First-principles data

[DFT-r2SCAN] Co2Pt [C2/m], (100) surface, 11.6 Å film: work function = 4.72 eV
[DFT-HSE06] rhombohedral MgScPd4Ga2(10-10) slab [R-3m, No. 166], 5.1 Å film: work function = 3.92 eV
[N12] Zr5In [Cmmm], (100) surface, 8.8 Å film: work function = 3.57 eV
[DFT-r2SCAN] tetragonal AuAgIn(100) slab [I4mm, No. 107], 10.7 Å film (remark: doubtful): work function = 4.42 eV
[DFT-HSE06] ZrTiMn4, (10-10) slab, about 12 Å thick: work function = 3.57 eV
[r2SCAN+D3(BJ)] Ta2CSeTe [P3m1], sheet, 1 layer (remark: doubtful): work function = 5.08 eV
[DFT-r2SCAN] TiAu2Al, (110) slab, about 9 Å thick, with Ga for the outermost Al: work function = 4.39 eV
[DFT-HSE06] FePt2, (10-10) film, about 13 Å thick, with Ru for the outermost Fe (remark: doubtful): work function = 5.15 eV
[vdW-DF-cx] L21 MnFe2Al(110) slab, 4.0 Å film (remark: not the ground state): work function = 4.56 eV
[DFT-HSE06] tetragonal TiAgZnIn(110) slab [P4mm, No. 99], 6.3 Å film: work function = 4.09 eV
[rev-vdW-DF2] Y4ScSb5, (100) slab, about 14 Å thick ({310} on the underlying cubic axes): work function = 4.35 eV
[DFT-HSE06] monoclinic Au3InSbBi(010) slab [P2_1/m, No. 11], 8.2 Å film: work function = 4.06 eV